Computed values

Within DD-PBE0 on HSE06 geometries, Rh on In's site in bixbyite In2O3 (Ia-3) (charge +1, spin 1/2, on the In site with 6 O at a mean 2.18 Å, about Ci symmetry, nucleus: In with 6 O at 2.13 to 2.27 Å, 3.34 Å from the atom with the most spin, mean of 2 alike) (remark: the isotropic part lacks core polarization) is found to have an indium-115 isotropic HFC constant of -14.1 MHz and an anisotropic ¹¹⁵In hyperfine interaction constant b (A∥ = a + 2b) of 0.42 MHz.
Within DD-PBE0 on HSE06 geometries, an arsenic dopant on an indium site (AsIn) in indium phosphide (charge +1, spin 1/2, about Td symmetry, nucleus: In with 4 P at 2.55 to 2.56 Å, 6.47 Å from the atom with the most spin, mean of 12 alike) (remark: the isotropic part lacks core polarization) is found to have an indium-115 isotropic HFC constant of -2.33 MHz and an anisotropic ¹¹⁵In hyperfine interaction constant b (A∥ = a + 2b) of -0.14 MHz.
Within DD-PBE0 on HSE06 geometries, interstitial fluorine (Fᵢ) in IGZO (P2/m) (Ga and Zn ordered in rows, charge +2, spin 3/2, about Cs symmetry, nucleus: In with 6 O at 2.14 to 2.25 Å, 7.38 Å from the atom with the most spin, mean of 2 alike) (remark: the isotropic part lacks core polarization) is found to have an indium-115 isotropic HFC constant of -4.09 MHz and an anisotropic ¹¹⁵In hyperfine interaction constant b (A∥ = a + 2b) of 0.06 MHz.